Computed values

Cd5ZnSSe5 in Cm (-1.2% uniaxial strain along [010]) was studied in GGA-PBE, where its m_e* equals 0.07 m_e.
Within GGA-PBE, La2BiAlO6 in R-3 is found to have a m_e* of 0.88 m_e.